First-principles data

Compound  Symmetry  Functional  Result
LaRh2Sn  R-3m, rhombohedral  r2SCAN  states at the Fermi level per eV per atom of its element (La 5d) 0.42; states at the Fermi level per eV per atom of its element (La 4f) 0.063; states at the Fermi level per eV per atom of its element (Rh 4d) 0.37; states at the Fermi level per eV per atom of its element (Sn 5s) 0.024; states at the Fermi level per eV per atom of its element (Sn 5p) 0.42
La2Si  C2/m, monoclinic  r2SCAN  states at the Fermi level per eV per atom of its element (La 5d) 0.35; states at the Fermi level per eV per atom of its element (La 4f) 0.031; states at the Fermi level per eV per atom of its element (Si 3p) 0.075